DFT results

[r2SCAN+rVV10 shifted to the HSE06 gap] rhombohedral SnZnTl2Br6 (R-3): ordinary refractive index at 589 nm = 2.48, refractive index along the c axis at 589 nm = 2.37
[r2SCAN] HfV3B4 (Pmm2): real part of the relative permittivity at 633 nm = 3.1, Im(ε) at 633 nm = 21